Calculated properties

AlMgPt (P6₃/mmc, no. 194) / the relaxation of a second structure type (r²SCAN) / calculated change of the functional's gap to the half-Heusler form 0.00 eV / change of volume to the half-Heusler form 15.6 %
BaNaP (P6₃/mmc, no. 194) / the relaxation of a second structure type (r²SCAN) / calculated change of the functional's gap to the half-Heusler form 0.52 eV / change of volume to the half-Heusler form 15.0 %
NaHgP (P63/mmc) / the relaxation of a second structure type (r²SCAN) / calculated change of the functional's gap to the half-Heusler form 0.00 eV / change of volume to the half-Heusler form -5.5 %
BiCaNa (P4/nmm, no. 129) / the relaxation of a second structure type (r²SCAN) / calculated change of the functional's gap to the half-Heusler form 0.79 eV / change of volume to the half-Heusler form 13.4 %